amorphous phase of SiO2, reaction Si-O + H2 → Si-H + H-O of one molecule with one Si-O bond, single typical site, bond length 1.63 Å, target Si coordination: 4 O, leaving O coordination: 2 Si, bond angle at O: 128°, evaluated for the reaction product by r²SCAN+rVV10 (remark: a learned potential made the glass) => r(Si_attacked–O_leaving) 2.47 Å, distance between the attacked Si and the attacking H of the molecule 1.46 Å, internuclear distance r between the attacking and transferred H atoms of the molecule 2.50 Å, leaving O–transferred H separation 0.97 Å
amorphous In-Zn-O with In:Zn = 1:3, O atom (bonded to 2 In and 1 Zn; to 3 In and 1 Zn without the defect; 1.55 Å from the defect) at interstitial H (charge +1; as a hydroxyl; nearest metals Zn at 2.4 Å, Zn at 2.5 Å, Zn at 2.5 Å, Zn at 2.5 Å and In at 2.6 Å) by LAK on r²SCAN geometries (remark: such values missed their lab check; a learned potential made the glass) => NQCC C_Q for ¹⁷O 3.05 MHz
Si(100)-p(2×2) (clean, buckled dimers), C atom (in C3H8N; bonded to 3 H and C) of the adsorbed product of the step Hf(NEtMe)4 → Hf(NEtMe)3* + NEtMe*, coverage = 0.85/nm2 by r²SCAN ΔSCF on r²SCAN+rVV10 geometries (remark: its lab check passed, but had no case like this; the product may have lower forms) => BE(C 1s) relative to E_vac of the surface prior to adsorption (single-line experimental calibration) 289.88 eV
reaction AlCpI2* → AlCpI* + I* on Al-terminated γ-TiAl(110) by rev-vdW-DF2 (remark: the barrier may be too low, as DFT didn't follow the whole path) => Al-I separation at the saddle point for the dissociating bond 3.73 Å, modulus of the imaginary harmonic frequency of the transition structure on a rigid slab 12 cm-1, net Bader charge of the adsorbate at the transition state -1.20 e, ΔZPE‡ (forward) 0.03 eV
dissociation step *CHCN → *CH + *CN on the (110) facet of W by rev-vdW-DF2 (remark: this method missed its lab check) => Ea from the adsorbed reactant 0.35 eV
single interstitial Ru atom in a-HfSiO4, q = 0, average of the lowest-energy sites of the cells by r2SCAN (remark: not checked against measurements; a learned potential made the glass) => incorporation energy with respect to bulk Ru 3.56 eV, solution energy with a gas-phase Ru atom as reference -2.71 eV
amorphous In-Ga-Zn oxide (In:Ga:Zn = 2:1:2), Zn atom (neighbours O at 1.92, 1.94, 2.01 and 2.04 Å; H at 1.75 Å; nearest metal Ga at 2.91 Å; 1.75 Å from the defect) at interstitial H (charge 0; as H on metal; nearest metals Zn at 1.7 Å, Zn at 1.8 Å, In at 2.9 Å, In at 3.3 Å and In at 3.5 Å) by LAK on r²SCAN geometries (remark: a learned potential made the glass; the structure isn't a minimum in HSE06; this form is never the stable one in HSE06) => local s spin magnetization inside the PAW sphere -0.013 electrons, p-orbital spin population in the atom's PAW sphere -0.004 electrons, on-site d spin population (PAW sphere) 0.101 electrons
pristine Cu2O(111), ordered monolayer of the sulfonic acid C18H38O3S (R-SO3H → RSO3* + H*, R = octadecyl, H* on a surface anion), molecular coverage 4.84 nm⁻², 3 per periodic cell by optB88-vdW on rev-vdW-DF2 geometries (remark: not checked against measurements; a non-stoichiometric surface may be more stable; not every molecule is bonded to the surface; protons moved, so the layer isn't quite the equation's product; includes a rearrangement of the surface) => per-molecule reaction energy ΔEr (from the uncoated surface and gaseous reactant, ΔEr < 0 favorable) -3.77 eV
the (42-63) twin boundary in WC-type TaN by r2SCAN (remark: not checked against measurements; a lower structure may exist) => grain-boundary energy, γGB 3.220 J m-2, grain-boundary free volume per unit area 0.53 Å
c-BN, F_i, ground-state configuration along the migration path by PBEsol (remark: depends on the cell's size; not checked against measurements) => relaxation volume in charge state -1 with the Fermi level at the valence band maximum 11.7 Å³, charge-state -1 relaxation volume, Fermi level pinned to the conduction band edge 11.3 Å³
non-crystalline In–Ga–Zn oxide with [In]:[Ga]:[Zn] = 2:2:1, In atom (bonded to 5 O at 2.05 to 2.32 Å), pristine, quenched model 4 by HSE06 on r²SCAN geometries (remark: such values missed their lab check, which had only other elements; a learned potential made the glass) => nuclear quadrupole interaction constant C_Q(¹¹⁵In) -298 MHz
the aqueous conversion of [Zr(O2)(OH)3(H2O)]⁻ (trigonal prismatic, singlet, ligand bound by 2 O) to [Zr(O2)(OH)3(H2O)2]⁻ (pentagonal bipyramidal, singlet, ligand bound by 2 O), balanced by liquid water; ligand, in any protonation state: peroxide by ωB97M-V/SMD//B3LYP-D4 with 12 explicit outer waters and a learned potential's vibrations (remark: not checked against measurements; unsure by about 10 kJ/mol) => ΔG°(25 °C) 9.0 kJ/mol